Simulation summary

crystal	system	functional	effective coordination number of Ba	mean bond length of Ba [Å]	effective coordination number of Zr	mean bond length of Zr [Å]	effective coordination number of O	mean bond length of O [Å]
polar o-ZrO2 with 3.12% of the cations replaced by Ba and 1.56% of the O sites left vacant as compensation	(001) film, in-plane biaxial strain +3%, a single quasi-random Zr31BaO63 configuration	r2SCAN+rVV10	7.0	2.630	6.2	2.150	3.1	2.152